Calculated properties

Tl7Pd17 [P4/mmm, No. 123]
functional: r²SCAN
net magnetization: 0.00 Bohr magnetons per atom